Compound & Method & Remark & Result \\
\hline
an O vacancy in amorphous In-Ga-Zn oxide (In:Ga:Zn = 5:1:3) & r²SCAN & a learned potential made the glass; not checked against measurements; the RPA puts such levels lower in energy; some of its traps are shallow in r2SCAN, and may ionise in a larger cell & sample-to-sample standard deviation of the +2/0 charge-state transition level, between the ground-state sites of each charge 0.09 eV \\
H_i defect in amorphous In-Ga-Zn oxide, cation ratio In:Ga:Zn = 2:2:1 & HSE06 (relaxed in HSE06) & a learned potential made the glass; not checked against measurements; the RPA puts such levels lower in energy; some of its traps are shallow in r2SCAN, and may ionise in a larger cell & sample-to-sample standard deviation of the +1/-1 charge-state transition level, between the ground-state sites of each charge 0.22 eV \\
oxygen vacancy in amorphous indium–gallium–zinc oxide (In:Ga:Zn atomic ratio 2:1:3) & DD-PBE0 & a learned potential made the glass; not checked against measurements; some of its traps are shallow in r2SCAN, and may ionise in a larger cell & sample-to-sample standard deviation of the +2/0 charge-state transition level, between the ground-state sites of each charge 0.17 eV \\
an O vacancy in amorphous In-Ga-Zn oxide (In:Ga:Zn = 1:1:2) & DD-PBE0 & a learned potential made the glass; not checked against measurements & sample-to-sample standard deviation of the +2/0 charge-state transition level, between the ground-state sites of each charge 0.15 eV \\
H_i in a-Ga-Zn-O (Ga:Zn = 1:5) & HISS & a learned potential made the glass; not checked against measurements & between-sample standard deviation of the +1/-1 thermodynamic transition level, with each charge state at its energetically most favorable site and the -1 state restricted to the hydride 0.19 eV \\
H_i defect in amorphous In-Ga-Zn oxide, cation ratio In:Ga:Zn = 5:1:6 & HSE & a learned potential made the glass; not checked against measurements; the RPA puts such levels lower in energy; some of its traps are shallow in r2SCAN, and may ionise in a larger cell & sample-to-sample standard deviation of the +1/-1 charge-state transition level, between the ground-state sites of each charge 0.12 eV \\
H_i defect in amorphous In-Ga-Zn oxide, cation ratio In:Ga:Zn = 1:2:1 & HISS & a learned potential made the glass; not checked against measurements & between-sample standard deviation of the +1/-1 thermodynamic transition level, with each charge state at its energetically most favorable site and the -1 state restricted to the hydride 0.17 eV; sample-to-sample standard deviation of the +1/-1 charge-state transition level, between the ground-state sites of each charge 0.22 eV \\
interstitial H in amorphous In-Zn oxide (In:Zn = 1:3) & HSE & a learned potential made the glass; not checked against measurements; the RPA puts such levels lower in energy; some of its traps are shallow in r2SCAN, and may ionise in a larger cell & sample-to-sample standard deviation of the +1/-1 charge-state transition level, between the ground-state sites of each charge 0.22 eV \\
an O vacancy in amorphous InGaZnO4 of low density (4.75 g/cm³) & HISS & a learned potential made the glass; not checked against measurements & sample-to-sample standard deviation of the +2/0 charge-state transition level, between the ground-state sites of each charge 0.10 eV \\
H_i in a-In-Zn-O (In:Zn = 5:1) & r²SCAN & a learned potential made the glass; not checked against measurements; the RPA puts such levels lower in energy & between-sample standard deviation of the +1/-1 thermodynamic transition level, with each charge state at its energetically most favorable site and the -1 state restricted to the hydride 0.07 eV \\
H_i in a-In-Zn-O (In:Zn = 1:2) & HSE06 (relaxed in HSE06) & a learned potential made the glass; not checked against measurements; the RPA puts such levels lower in energy; some of its traps are shallow in r2SCAN, and may ionise in a larger cell & sample-to-sample standard deviation of the +1/-1 charge-state transition level, between the ground-state sites of each charge 0.10 eV \\
H_i in a-Ga-Zn-O (Ga:Zn = 2:1) & HISS & a learned potential made the glass; not checked against measurements & between-sample standard deviation of the +1/-1 thermodynamic transition level, with each charge state at its energetically most favorable site and the -1 state restricted to the hydride 0.21 eV; sample-to-sample standard deviation of the +1/-1 charge-state transition level, between the ground-state sites of each charge 0.19 eV \\